tetragonal (P42/nmc) ZrO$_{2}$ with Si on 6.25% of the cation sites, the dopants occupying adjacent cation planes in turn, normal to the c axis of the polar phase, stress-free, Zr30Si2O64 cell; r2SCAN+rVV10; Born effective charge Z* of Si (average): 3.85 e; Born effective charge Z* of Zr (average): 5.42 e; Born effective charge Z* of O (average): -2.66 e
Mo(CO)2/Mo(321); rev-vdW-DF2; shortest Mo_ads–Mo_surf distance: 2.61 angstrom; minimum bond length from adsorbed-species carbon to surface molybdenum: 2.08 angstrom; minimum bond length from adsorbed-species oxygen to surface molybdenum: 2.14 angstrom; length of the longest Mo-C bond within the adsorbed species: 2.42 angstrom; Mo–O bond length in the adsorbate: 2.09 angstrom; length of the longest C-O bond within the adsorbed species: 1.41 angstrom
Cu(111) with adsorbed cyclo-CH$_{2}$CHCHCHCHCHCHCH; rev-vdW-DF2; minimum bond length from adsorbed-species carbon to surface copper: 2.18 angstrom; longest carbon-carbon bond length in the adsorbate: 1.51 angstrom
amorphous InGaZnO4 of low density (5.53 g/cm³), O atom (neighbours Ga at 1.82 Å (which has 3 O), Zn at 1.91 Å (4 O), Zn at 1.91 Å (4 O); 3.28 Å from the defect) at an O vacancy (charge +1; the missing O was bonded to 1 Ga and 2 Zn; nearest metals Ga at 1.8 Å, Zn at 1.9 Å, Zn at 2.2 Å, Zn at 3.2 Å and Zn at 3.5 Å); HSE06 on r2SCAN geometries (remark: a learned potential made the glass; this form is never the stable one in HSE06); s-orbital spin population in the atom's PAW sphere: 0.009 electrons; l = 1 projected spin population in the atom's PAW augmentation sphere: 0.059 electrons
CoSi2 [Fm-3m], fluorite-type structure, under a constant hydrostatic pressure of 8 GPa, in shear on (001) along [110], other stresses relaxed, stress and strain counted from the hydrostatic state; DFT-PBEsol (remark: past the first instability in r2SCAN); shear stress (true) at 14% applied shear strain: 11.4 GPa; shear stress (true) at 15.8% applied shear strain: 11.7 GPa; shear stress (true) at 16.6% applied shear strain: 12.0 GPa; shear stress (true) at 17.5% applied shear strain: 12.7 GPa; shear stress (true) at 21% applied shear strain: 16.7 GPa; shear stress (true) at 24.5% applied shear strain: 20.7 GPa
4H-SiC, Cu substituting for Si (Cu$_{Si}$), 4H polytype, charge 0, spin 3/2, on the hexagonal site of Si, about C3v symmetry, nucleus: Si with 4 C at 1.86 to 1.90 Å, 3.1 Å from the atom with the most spin, mean of 3 alike; DFT-HSE06; local spin population from Voronoi analysis: 0.012 electrons; s-orbital spin population in the atom's PAW sphere: -0.001 electrons; d-orbital spin population in the atom's PAW sphere: 0.007 electrons
surface reaction HCl* + O* → OH* + Cl* on the Si-terminated TaSi$_{2}$(10$\bar{1}$2) surface; r2SCAN+rVV10//rev-vdW-DF2 (remark: not checked against measurements; the surface itself rearranges); energy of reaction with all species adsorbed separately: -0.97 eV
β-Si$_{3}$N$_{4}$, interstitial Au (Au$_{i}$), charge -2, spin 1/2, about Cs symmetry, nucleus: Si with 5 N at 1.73 to 2.05 Å, 3.58 Å from the atom with the most spin; DD-PBE0 on HSE06 geometries (remark: this charge is never the stable one; the isotropic part lacks core polarization); ²⁹Si Fermi contact term: -11.8 MHz; axial component b of the ²⁹Si hyperfine tensor (A∥ = a + 2b): -2.23 MHz
polar orthorhombic (Pca21) HfO2 with Ga on 12.5% of the cation sites and Ta on 12.5% of the cation sites, stress-free, one quasi-random Hf24Ga4Ta4O64 cell, uniform polarization reversal through the tetragonal structure; DFT (LDA) (remark: not checked against measurements; the tetragonal structure is distorted); energy barrier for polarization reversal: 27.7 meV per formula unit; energy of the polarization-reversed state with respect to the starting state, for a fixed dopant arrangement: -6.1 meV per formula unit; ½ΔP on switching, c-axis component: 49.2 μC/cm²
gas-phase dissociation GeEt4 → GeEt3 + C2H5; r2SCAN-D4//ωB97X-D3(BJ) (remark: not checked against measurements); BDE at 0 K: 2.96 eV
gaseous Rh(CO)(PMe3), name: carbonyl(trimethylphosphine)rhodium; binary-encounter-Bethe (BEB) theory on Hartree-Fock orbitals with an ωB97M-V threshold (remark: not checked against measurements; Hartree-Fock's electronic state may differ from DFT's); total electron-impact ionization cross section at 50 eV: 19.4 Å²; total electron-impact ionization cross section at 70 eV: 20.6 Å²; total electron-impact ionization cross section at 100 eV: 20.2 Å²; total electron-impact ionization cross section at 200 eV: 16.3 Å²; total electron-impact ionization cross section at 500 eV: 9.67 Å²; total electron-impact ionization cross section at 1000 eV: 5.90 Å²
Pt-Ag compound PtAg$_{3}$ [Pm$\bar{3}$m, #221]; RPBE + Boltzmann transport with electron-phonon scattering (remark: the same calculation in r2SCAN missed its lab check); phonon-limited electrical resistivity at 295 K: 3.15 micro-ohm cm; electron mean free path at 295 K, ρλ/ρ$_{ph}$: 35.5 nm
amorphous 2:1:1 indium-gallium-zinc oxide, Ga atom (with a share of the trapped electrons; neighbours O at 1.88, 1.92 and 1.99 Å; nearest metal Zn at 2.55 Å; 1.58 Å from the defect) at an O vacancy holding one H (charge -1; as H on metal; the missing O was bonded to 1 Ga and 2 Zn; nearest metals Zn at 1.6 Å, Ga at 1.6 Å, Zn at 2.2 Å, Zn at 2.6 Å and In at 3.3 Å); HSE06 ΔSCF on r2SCAN geometries (remark: not checked against measurements; a learned potential made the glass; the structure isn't a minimum in HSE06; it may ionize in a larger cell; metals trap two of the electrons, and in HSE06 such forms are almost never as stable as charge +1; without the cell's charged background, about 0.2 eV higher per unit of positive charge); Ga 2p chemical shift in binding energy, referenced to the average of all Ga sites in the defect-free film: -0.79 eV
reaction MoF* → Mo* + F* on Mo/N-terminated β-Mo2N(001); harmonic transition-state theory on RPBE//rev-vdW-DF2; log10(k$_{1}$/s⁻¹), forward step, T = 200 °C: -1.3; log10(k$_{1}$/s⁻¹), forward step, T = 300 °C: 1.1; log10(k$_{1}$/s⁻¹), forward step, T = 400 °C: 2.8; log10 of the reverse rate constant in s⁻¹ at 300 °C, per site at unit coverages: 8.5
the aqueous cleavage of the Si-O bond of SiF3-OSi(OH)3 (a cluster model of SiO2) by F⁻ with NH4⁺, 3 further explicit waters, etchant at 1 mol/L, its parts already together, associative path; r2SCAN-D4/SMD//B3LYP-D4 (remark: this method missed its lab check); G(INT4, adduct) − G(separated reactants) at 25 °C: -10.6 kJ/mol; Gibbs free energy at 25 °C of the fifth transition structure (breaking Si–O bond) referenced to the infinitely separated reactants: -8.8 kJ/mol; Gibbs energy ΔG of the post-reactive complex relative to the reactants at infinite separation (25 °C): -35.0 kJ/mol
the reaction SiCl4* → SiCl3* + Cl* on Si-terminated TiSi(210) (axes b < c < a); rev-vdW-DF2 (remark: not checked against measurements); energy of reaction with all species adsorbed separately: -1.75 eV
TaN [P-62m], interstitial Cl, most stable site, Cl takes a site of N and pushes that atom out, Cl next to 5 Ta and 3 N, host N displaced off the lattice sites; DFT-r2SCAN; d$_{min}$(Cl-Ta): 2.21 angstrom; d$_{min}$(Cl-N): 2.50 angstrom; distance from Cl to the nearest ideal N lattice site (vacant): 0.22 angstrom
(20$\bar{2}$3) symmetric tilt boundary about the [1$\bar{2}$10] axis in hexagonal close-packed Re; DFT-PBEsol (remark: not checked against measurements); separation energy: 6.08 J/m2
oxygen-vacancy–nitrogen complex near the interface of an amorphous HfO$_{2}$ film on amorphous In$_{2}$O$_{3}$, 1.0 Å into the amorphous HfO2 from interface 1; HISS (remark: one site in one model; not checked against measurements); energy gain on capture of a free N atom (positive if bound) without change of the charge state +1: 3.47 eV; energy gain on capture of a free N atom (positive if bound) without change of the charge state 0: 4.89 eV
methylated amorphous SiO2 (a model of SiOCH), with 2.8 Si-CH3 and 1.4 OH per nm², reaction O-H* + Ru(dmpd)2 → O-Ru(dmpd)* + Hdmpd (Ru(dmpd)2 = bis(2,4-dimethylpentadienyl)ruthenium) at a full inhibitor layer of bis(dimethylamino)dimethylsilane (bound by SiMe2(NMe2)2 + H* → SiC4H12N* + C2H7N; 0.7 per nm²), 1.45 nm² cell; ωB97M-V//r2SCAN+rVV10 (remark: not checked against measurements; a higher saddle may lie on the way; from a constrained structure, not a true saddle; one patch of a glass that a learned potential made; the slab may have a lower form; the true top may be higher); energy of the transition state with respect to the separated reactants: 2.04 eV; ΔE‡ (from the adsorbed state): 2.88 eV; transition-state energy difference between the inhibited and uninhibited surfaces (inhibited − uninhibited, each at its best site): 1.63 eV
Ni [Fm$\bar{3}$m, #225], interstitial C (C$_{i}$), ferromagnetic, under 1 bar each of CH4 and H2, if no compound forms; RPBE (remark: this method missed its lab check on heats of solution); base-10 logarithm of the solid solubility of carbon at 100 °C in atoms per matrix atom: -17.7; base-10 logarithm of the solid solubility of carbon at 400 °C in atoms per matrix atom: -7.5; base-10 logarithm of the solid solubility of carbon at 800 °C in atoms per matrix atom: -2.6
amorphous 2:2:1 indium-gallium-zinc oxide, O atom (bonded to 2 In and 1 Ga at 1.85 to 2.19 Å), defect-free, quenched sample 1; HSE06 on r2SCAN geometries (remark: such values missed their lab check; a learned potential made the glass); nuclear quadrupole coupling constant C_Q of ¹⁷O: 3.64 MHz
fluorosilicate glass (SiOF) with 7 atomic percent fluorine (model composition Si$_{36}$F$_{8}$O$_{68}$), reaction Si-F + HBr → Si-Br + HF of one molecule with one Si-F bond, at one 1.57 Å bond picked as typical, with the attacked Si bonded to 1 F and 3 O, and the leaving F to 1 Si; r2SCAN+rVV10 (remark: this method missed its lab check on reaction energies; the glass is a bond-switching model); overall reaction energy from the separated molecule and glass to the reacted glass and gaseous by-product (negative if exothermic): 0.78 eV
a free-standing (001) film of 6 cation layers cut from polar orthorhombic (Pca21) HfO2, polar axis c, 1×2 cell, with 2 × (OH⁻ added on the positive face and H⁺ added on the negative face), doped with 2 Sc for Hf and 1 O vacancy per 52 Å² cell, dopants in the outermost cation layer at the polarization's negative face; r2SCAN on r2SCAN+rVV10 geometries (remark: the same calculation in r2SCAN+rVV10 missed its lab check); segregation energy from the film's middle (negative if favorable): -0.320 eV per Sc